First-principles data

RPBE predicts that InBPSb (P3m1) has a harmonic average of the effective mass of holes over crystal directions of 0.115 m₀.